RPBE on r2SCAN geometries predicts that a recoiling N atom in AlN [P63mc] (wurtzite structure, bonded to 4 Al, 192-atom cell at 0 K, kicked about 3° off the line of one of its bonds, towards that neighbour, 3° from pointing at a bonded neighbour, 71° from the c axis, on a line that passes 0.1 Å from the Al atom 1.9 Å ahead, one trajectory after a recoil of 39.1 eV) (remark: not checked against measurements) has a total formation energy of the relaxed residual defects of 11.39 eV.

r2SCAN meta-GGA gives a struck O lattice atom in aluminum(III) oxide (Al₂O₃) (corundum phase, site bonded to 4 aluminum atoms, 190-atom box at 0 K, one simulation with 24.8 eV transferred to the atom, knock-on in the [-0.77 -0.23 1 0.05] direction, 53° from head-on with a bonded neighbor, initial line of flight missing the oxygen atom 2.5 Å ahead by 0.6 Å) (remark: not checked against measurements) a total formation energy of the relaxed residual defects of 11.45 eV.

r2SCAN meta-GGA gives a struck O lattice atom in silicon(IV) oxide (SiO₂) (α-quartz prototype, PKA CN = 2 (Si), N = 180 atoms, T = 0 K, v_0 along [-0.37 -0.63 1 -0.83], 23° to a PKA→neighbor bond, impact parameter b = 0.6 Å for Si 1.5 Å downrange, E_PKA = 35.7 eV, single run) (remark: not checked against measurements) a total formation energy of the relaxed residual defects of 4.89 eV.

PBEsol on r2SCAN geometries gives a struck O lattice atom in hafnium(IV) oxide (HfO₂) (monoclinic baddeleyite structure, axes a < b < c, β = 99°, bonded to 4 Hf, 192-atom cell at 0 K, kicked along [-1 0.34 0.28], 20° from pointing at a bonded neighbour, on a line that passes 0.7 Å from the Hf atom 2.0 Å ahead, one trajectory after a recoil of 29.7 eV) (remark: not checked against measurements) a total formation energy of the relaxed residual defects of 4.74 eV.

r2SCAN meta-GGA predicts that a struck Ge lattice atom in SiGe [F4̄3m] (single 17.2 eV recoil event, 4 Si nearest neighbours, 144-atom supercell at 0 K, initial velocity ~3° from [100] and 52° from the vector to one of those neighbours, aimed to miss the Si atom 4.2 Å ahead by 1.8 Å) (remark: not checked against measurements) has a total formation energy of the relaxed residual defects of 6.85 eV.

r2SCAN meta-GGA predicts that a struck N lattice atom in trisilicon tetranitride (Si₃N₄) (one simulation in a 182-atom β-Si₃N₄ cell at 0 K, 24.8 eV transferred to an atom outside the threefold axes with 3 bonds to Si, momentum tilted approx. 3° from [112̄0] and 60° from the direction of a bonded neighbour, N atom at forward distance 2.5 Å and lateral offset 1.4 Å) (remark: not checked against measurements) has a total formation energy of the relaxed residual defects of 10.14 eV.

r2SCAN meta-GGA gives a struck As lattice atom in gallium monoarsenide (GaAs) [F4̄3m] (primary knock-on atom with 4 bonds to Ga, given 15.7 eV of kinetic energy along [0.17 -1 0.01], 48° from head-on with a bonded neighbor, aimed 1.6 Å wide of the Ga atom 4.4 Å ahead, one 144-atom simulation at 0 K) (remark: not checked against measurements) a total formation energy of the relaxed residual defects of 7.42 eV.

RPBE on r2SCAN geometries predicts that a struck C lattice atom in carbon (C) [Fd3̄m] (primary knock-on atom with 4 bonds to C, given 27.1 eV of kinetic energy along [-0.04 -0.73 1], 35° from head-on with a bonded neighbor, aimed 0.4 Å wide of the C atom 2.5 Å ahead, one 184-atom simulation at 0 K) (remark: not checked against measurements) has a total formation energy of the relaxed residual defects of 7.15 eV.

RPBE on r2SCAN geometries gives a recoiling Si atom in SiC [P63mc] (4H polytype, on one of the polytype's inequivalent sites, bonded to 4 C, 192-atom cell at 0 K, kicked along [0 1 -1 0.21], 68° from pointing at a bonded neighbour, on a line that passes 1.7 Å from the Si atom 2.6 Å ahead, one trajectory after a recoil of 24.8 eV) (remark: not checked against measurements) a total formation energy of the relaxed residual defects of 13.93 eV.

RPBE on r2SCAN geometries gives a struck Ge lattice atom in germanium (Ge) [Fd3̄m] (primary knock-on atom with 4 bonds to Ge, given 27.1 eV of kinetic energy along [0.69 1 -0.38], 54° from head-on with a bonded neighbor, aimed 1.3 Å wide of the Ge atom 4.5 Å ahead, one 144-atom simulation at 0 K) (remark: not checked against measurements; may depend on the cell's size, as an interstitial ended nearer an image of its vacancy) a total formation energy of the relaxed residual defects of 4.68 eV.

r2SCAN molecular dynamics predicts that a struck O lattice atom in magnesium monoxide (MgO) [Fm3̄m] (PKA bonded to 6 Mg, 184-atom supercell, T = 0 K, recoil about 3° off [111] and 53° from the direction to a bonded neighbor, impact parameter 0.2 Å with the Mg atom 3.6 Å ahead) (remark: not checked against measurements) has a stored energy of the relaxed damage for a recoil energy of 67.5 eV of 10.05 eV and a stored energy of the relaxed damage for a recoil energy of 74 eV of 19.75 eV.

r2SCAN molecular dynamics gives a struck S lattice atom in tungsten(IV) sulfide (WS₂) (2H polytype, bonded to 3 W, 150-atom cell at 0 K, at r2SCAN+rVV10's lattice, kicked about 3° off the line of one of its bonds, towards that neighbour, 3° from pointing at a bonded neighbour, 47° from the c axis, on a line that passes 0.1 Å from the W atom 2.4 Å ahead) (remark: not checked against measurements) a stored energy of the relaxed damage for a recoil energy of 17.2 eV of 6.59 eV.